Calculated properties

With PET-OMat-S (machine-learned potential), we obtain for C<sub>4</sub>CrMoW<sub>2</sub> in P-62m a formation energy from the elements of -0.02 eV/atom. With HSE06, we obtain for Sc6Sn2N in Fm-3m (remark: doubtful: it includes the strain energy of another functional's geometry) a formation energy from the elements of -0.87 eV/atom.